Calculated properties

transition-state theory on RPBE//r²SCAN+rVV10 gives the reaction (O)2Si(SiCl3)Cl* + H2O → (O)2Si(SiCl3)(OH)* + HCl (co-reactant's ligand exchange; following O-H* + Si2Cl6 → O-Si(SiCl3)Cl2* + HCl and then O-H* + O-Si(SiCl3)Cl2* → (O)2Si(SiCl3)Cl* + HCl; the grafted Si is bonded to two O of the surface; SiCl3 = trichlorosilyl) on a-SiO2 slab with a surface OH concentration of 4.1 per nm² (periodic cell with a 1.45 nm² cross section) (remark: r2SCAN+rVV10 missed its lab check on barriers; a higher saddle may lie on the way; one patch of a glass that a learned potential made) a log10(r/s⁻¹) per free site from the gas at 1 Torr and 100 °C of -8.6, a log10(r/s⁻¹) per free site from the gas at 1 Torr and 200 °C of -6.5, a log10(r/s⁻¹) per free site from the gas at 1 Torr and 300 °C of -5.2, a log10(r/s⁻¹) per free site from the gas at 1 Torr and 400 °C of -4.2, a log10 of the rate constant (s⁻¹) for reaction from the adsorbed state at 100 °C of -0.6 and a log10 of the rate constant (s⁻¹) for reaction from the adsorbed state at 200 °C of 1.9.
transition-state theory on HSE06-D3(BJ)//r²SCAN+rVV10 predicts that the reaction O-H* + SiI4 → O-SiI3* + HI (first ligand exchange) on α-Al2O3(0001) bearing 15.3 bridging OH per nm² (hydroxylated) (periodic cell with a 1.37 nm² cross section) (remark: r2SCAN+rVV10 missed its lab check on barriers) has a log10(r/s⁻¹) per free site from the gas at 1 Torr and 100 °C of -4.6, a log10(r/s⁻¹) per free site from the gas at 1 Torr and 200 °C of -3.5, a log10(r/s⁻¹) per free site from the gas at 1 Torr and 300 °C of -2.8, a log10(r/s⁻¹) per free site from the gas at 1 Torr and 400 °C of -2.3, a log10 of the rate constant (s⁻¹) for reaction from the adsorbed state at 100 °C of -3.5 and a log10 of the rate constant (s⁻¹) for reaction from the adsorbed state at 200 °C of 0.0.
transition-state theory on r²SCAN+rVV10 gives the reaction H2O(g) → OH* + H* (dissociative adsorption; OH goes to the Ge adatom and H to the Ge rest atom) at an adatom and the nearest rest atom (bare Ge and bare Ge) on 2×2 adatom structure of clean Ge(111) (1.66 nm² slab cell) (remark: this method missed its lab check on barriers) a log10(rate/s⁻¹) per free site from the gas at 1 Torr, 300 °C of 0.2, a log10(rate/s⁻¹) per free site from the gas at 1 Torr, 400 °C of 0.5, a log10(rate/s⁻¹) per free site from the gas at 1 Torr, 500 °C of 0.8, a log10 of the rate constant in s⁻¹ from the adsorbed state at 300 °C of 7.1, a log10 of the rate constant in s⁻¹ from the adsorbed state at 400 °C of 7.7 and a log10 of the rate constant in s⁻¹ from the adsorbed state at 500 °C of 8.1.
transition-state theory on HSE06-D3(BJ)//r²SCAN+rVV10 predicts that the etch step Cl2(g) → Cl (held as an anion, near the surface but with no covalent bond to it) + Cl (on the site's neighbour Si), with the surface's Si-Si parted, and Si-H formed (the first reaction of Cl2 near the Si-Si chain bond of (*Si)(*SiH)2SiH) on Si(110), with one H on each top Si atom (1.25 nm² cell) (remark: r2SCAN+rVV10 missed its lab check on barriers; a lower path may exist; another bond may react more easily; the path was followed in a higher electronic state) has a log10(r/s⁻¹) for barrier crossing per vacant site from the gas at 1 Torr and 25 °C of -10.5, a log10(r/s⁻¹) for barrier crossing per vacant site from the gas at 1 Torr and 250 °C of -4.5, a log10(r/s⁻¹) for barrier crossing per vacant site from the gas at 1 Torr and 600 °C of -1.1, a log10 of the rate constant in s⁻¹ for reaction from the adsorbed state at 25 °C of -3.5 and a log10 of the rate constant in s⁻¹ for reaction from the adsorbed state at 250 °C of 3.6.
transition-state theory on HSE06-D3(BJ)//r²SCAN+rVV10 predicts that the reaction N-SiH2(NHtBu)* + NH2 → N-SiH(NHtBu)* + NH3 (hydrogen abstraction by a radical; following N-H* + SiH2(NHtBu)2 → N-SiH2(NHtBu)* + tBuNH2; the grafted Si is bonded to one NH of the surface) on (0001)-oriented beta-Si3N4 with surface concentrations of 6.0 NH2/nm2 and 6.0 NH/nm2 (periodic cell with a 1.50 nm² cross section) (remark: not checked against measurements) has a log10(r/s⁻¹) per free site from the gas at 1 Torr and 100 °C of 4.7, a log10(r/s⁻¹) per free site from the gas at 1 Torr and 200 °C of 4.4, a log10(r/s⁻¹) per free site from the gas at 1 Torr and 300 °C of 4.2, a log10(r/s⁻¹) per free site from the gas at 1 Torr and 400 °C of 4.1, a log10 of the rate constant (s⁻¹) for reaction from the adsorbed state at 100 °C of 11.4 and a log10 of the rate constant (s⁻¹) for reaction from the adsorbed state at 200 °C of 11.5.
transition-state theory on rev-vdW-DF2//r²SCAN+rVV10 gives the reaction O-H* + Si2Cl6 → O-Si(SiCl3)Cl2* + HCl (first ligand exchange; SiCl3 = trichlorosilyl) on Si0.5Ge0.5(100) bearing OH at every dimer Si and H at every dimer Ge, on alternate sides of the dimer row (1.22 nm² slab cell) (remark: r2SCAN+rVV10 missed its lab check on barriers; one random arrangement of the alloy) a log10(rate/s⁻¹) per free site from the gas at 1 Torr, 100 °C of -1.9, a log10(rate/s⁻¹) per free site from the gas at 1 Torr, 200 °C of -1.7, a log10(rate/s⁻¹) per free site from the gas at 1 Torr, 300 °C of -1.5, a log10(rate/s⁻¹) per free site from the gas at 1 Torr, 400 °C of -1.4, a log10 of the rate constant in s⁻¹ from the adsorbed state at 100 °C of 5.2 and a log10 of the rate constant in s⁻¹ from the adsorbed state at 200 °C of 6.6.
transition-state theory on r²SCAN+rVV10 predicts that the reaction SiH3(g) + H* → SiH4(g) (abstraction by a radical) at a surface C atom on H-covered (110) surface of diamond (1.07 nm² slab cell) (remark: this method missed its lab check on barriers) has a log10(rate/s⁻¹) per free site from the gas at 1 Torr, 700 °C of 3.1, a log10(rate/s⁻¹) per free site from the gas at 1 Torr, 900 °C of 3.4 and a log10(rate/s⁻¹) per free site from the gas at 1 Torr, 1100 °C of 3.7.
transition-state theory on RPBE//r²SCAN+rVV10 predicts that the reaction Si-H* + AlMe3 → Si-AlMe2* + CH4 (ligand exchange on a hydrogen-ended surface) on 4H-SiC(0001) with 1 ML H (one per top Si) (periodic cell with a 0.98 nm² cross section) (remark: not checked against measurements; on the hexagonally stacked one of this polytype's two terraces) has a log10(r/s⁻¹) per free site from the gas at 1 Torr and 100 °C of -28.8, a log10(r/s⁻¹) per free site from the gas at 1 Torr and 200 °C of -22.8, a log10(r/s⁻¹) per free site from the gas at 1 Torr and 300 °C of -18.9 and a log10(r/s⁻¹) per free site from the gas at 1 Torr and 400 °C of -16.1.
transition-state theory on HSE06-D3(BJ)//r²SCAN+rVV10 gives the reaction Si3H8(g) + H* → SiH3* + Si2H6(g) (exchange with a surface group; the two bonds swap partners) at a surface Sn atom next to Ge on Ge(001)-2x1:H (2.56 nm² slab cell) (remark: not checked against measurements) a log10(rate/s⁻¹) per free site from the gas at 1 Torr, 300 °C of -10.1, a log10(rate/s⁻¹) per free site from the gas at 1 Torr, 400 °C of -8.4, a log10(rate/s⁻¹) per free site from the gas at 1 Torr, 500 °C of -7.1, a log10 of the rate constant in s⁻¹ from the adsorbed state at 300 °C of -3.5, a log10 of the rate constant in s⁻¹ from the adsorbed state at 400 °C of -1.0 and a log10 of the rate constant in s⁻¹ from the adsorbed state at 500 °C of 0.8.